DFT results

[OFR2] TaNbV₂N₄ (space group P6̄m2, hexagonal), carbon substitutional on nitrogen (next to 3 Ta and 3 V), 1 in 16 (remark: doubtful: it includes the strain energy of another functional's geometry): substitution energy = 1.54 eV
[r2SCAN+D3(BJ)-ATM] TiTa3Nb2C3 (space group P3m1), W substituting for Ta (site 1 of 3), 1 in 12: substitution energy = 0.62 eV
[DFT-r2SCAN] η-Fe₅Si₃, aluminum substitutional on iron (15-fold site), 1 in 20: substitution energy = 0.26 eV
[DFT-PBEsol] Cs4Fe2O5 (space group C2/c), Mg substituting for Fe, 1 in 8 (remark: not the ground state): substitution energy = -2.43 eV
[MACE-MPA-0 (machine-learned potential)] K3PdH5 (space group P4/mbm), Sr substituting for K (10-fold site), 1 in 12: substitution energy = -0.67 eV
[DFT-r2SCAN] La₄Pt₃Cu (space group Pmm2, orthorhombic), palladium substitutional on platinum (site 3 of 3), 1 in 12: substitution energy = 0.87 eV
[N12] TaPt9Cu2 (space group P4/mmm), Mo substituting for Ta, 1 in 4 (remark: doubtful: it includes the strain energy of another functional's geometry): substitution energy = 1.83 eV
[PET-OMat-S (machine-learned potential)] AgCu₂PS₄ (space group Pmn2₁, orthorhombic), antimony substitutional on sulfur (site 1 of 3), 1 in 16: substitution energy = 1.69 eV
[rev-vdW-DF2] tantalum heminitride (Ta₂N) (space group P3̄1m, trigonal), barium substitutional on tantalum, 1 in 18 (remark: doubtful: it includes the strain energy of another functional's geometry): substitution energy = 6.23 eV
[PET-OMAD-S (machine-learned potential)] Ba₂Au₂SnAs (space group P6̄m2, hexagonal), gallium substitutional on arsenic, 1 in 4: substitution energy = 0.83 eV
[DFT-PBEsol] W₇Mo₅ (space group Cmmm, orthorhombic), rhenium substitutional on tungsten (site 2 of 3), 1 in 14: substitution energy = 0.15 eV
[DFT-PBEsol] chalcopyrite silver selenogallate, cadmium substitutional on silver, 1 in 8: substitution energy = 0.17 eV
[SevenNet-0 (machine-learned potential)] L12 TaIr₃ (space group Pm3̄m, cubic), rhodium substitutional on iridium, 1 in 24: substitution energy = -0.01 eV
[DFT-HSE06] LiBa₂AlS₄ (space group P2₁/m, monoclinic), chlorine substitutional on sulfur (site 1 of 3), 1 in 16 (remark: doubtful: it includes the strain energy of another functional's geometry): substitution energy = 1.15 eV
[DFT (LDA)] In₃N₂As (space group P3m1, trigonal), tin substitutional on indium (site 1 of 6), 1 in 18 (remark: doubtful: it includes the strain energy of another functional's geometry): substitution energy = 0.29 eV
[DFT-r2SCAN] zinc-blende indium monoantimonide, zirconium substitutional on indium, 1 in 16 (remark: doubtful): substitution energy = 0.77 eV
[DFT (LDA)] cubic sodium tetraselenophosphate (space group I4̄3m, cubic), tellurium substitutional on selenium, 1 in 16 (remark: doubtful: it includes the strain energy of another functional's geometry): substitution energy = 0.63 eV
[optB88-vdW] tetragonal thallium monosulfide (space group I4/mcm, tetragonal), zinc substitutional on thallium (4-fold site), 1 in 16 (remark: doubtful: it includes the strain energy of another functional's geometry): substitution energy = -0.82 eV
[DFT-HSE06] La₂Pd₄AgSb₃ (space group C222, orthorhombic), tin substitutional on antimony (5-fold site), 1 in 9: substitution energy = 0.52 eV
[PET-OMAD-S (machine-learned potential)] Sc₂PdCu₂ (space group P4/mbm, tetragonal), niobium substitutional on scandium, 1 in 12: substitution energy = 1.14 eV
[DFT-HSE06] MgLaIr₂Ge₂ (space group P3̄m1, trigonal), zirconium substitutional on lanthanum, 1 in 6 (remark: doubtful): substitution energy = 3.71 eV
[HSE06+D3(BJ)] 6R-tantalum(IV) selenide, iodine substitutional on selenium (site 3 of 4), 1 in 16 (remark: doubtful: it includes the strain energy of another functional's geometry): substitution energy = -0.04 eV
[DFT-PBEsol] fluorite-type PtSn₂, antimony substitutional on tin, 1 in 16: substitution energy = 0.46 eV
[PET-OMat-S (machine-learned potential)] HfRhAs (space group Pnma, orthorhombic), phosphorus substitutional on arsenic, 1 in 8: substitution energy = -0.86 eV
[DFT-HSE06] chalcopyrite magnesium silicon arsenide (space group I4̄2d, tetragonal), palladium substitutional on magnesium, 1 in 16 (remark: doubtful: it includes the strain energy of another functional's geometry): substitution energy = 1.41 eV
[DFT-HSE06] Ca₃Mg₇In₄ (space group P1̄, triclinic), yttrium substitutional on calcium (18-fold site), 1 in 6: substitution energy = -0.27 eV
[DFT-PBEsol] PbZn₃S₄ (space group P4̄3m, cubic), boron substitutional on zinc, 1 in 12: substitution energy = 2.73 eV
[DFT-HSE06] Ba5Sn2Bi (space group Fmmm), Pb substituting for Bi, 1 in 4 (remark: doubtful: it includes the strain energy of another functional's geometry): substitution energy = 0.96 eV
[DFT-r2SCAN] MoAl₅ (space group C2/c, monoclinic), gold substitutional on aluminum (next to 10 Al and 2 Mo), 1 in 30: substitution energy = -0.30 eV
[DFT-HSE06] Pd₂Ge (space group P31m, trigonal), bismuth substitutional on germanium (site 1 of 2), 1 in 9 (remark: doubtful: it includes the strain energy of another functional's geometry): substitution energy = 1.77 eV
[DFT-HSE06] lanthanum aluminium oxide (LaAlO₃) (space group Imma, orthorhombic), indium substitutional on aluminum, 1 in 12: substitution energy = 5.51 eV
[DFT-HSE06] Sc6OsTe2 (space group P-62m), P substituting for Te, 1 in 6 (remark: doubtful: it includes the strain energy of another functional's geometry): substitution energy = -0.56 eV